{"formula": "CuAu-ordered GaAlAs₂", "sg": "No. 115", "case": "W interstitial, alloy with an ordered atomic arrangement", "xc": "DD-RSH-CAM", "closest tungsten–gallium distance, charge state +3 [angstrom]": 2.71, "closest tungsten–gallium distance, charge state +2 [angstrom]": 2.63, "closest tungsten–gallium distance, charge state +1 [angstrom]": 2.58, "closest tungsten–gallium distance, charge state 0 [angstrom]": 2.55}
{"formula": "zinc-blende GaAs", "sg": "F-43m", "case": "interstitial W", "xc": "HSE", "closest tungsten–gallium distance, charge state +3 [angstrom]": 2.68, "closest tungsten–gallium distance, charge state +2 [angstrom]": 2.56, "closest tungsten–gallium distance, charge state +1 [angstrom]": 2.53, "closest tungsten–gallium distance, charge state 0 [angstrom]": 2.53}
{"formula": "zinc-blende gallium phosphide", "sg": "No. 216", "case": "W interstitial", "xc": "DD-RSH-CAM", "closest tungsten–gallium distance, charge state +2 [angstrom]": 2.53, "closest tungsten–gallium distance, charge state +1 [angstrom]": 2.51, "closest tungsten–gallium distance, charge state 0 [angstrom]": 2.50}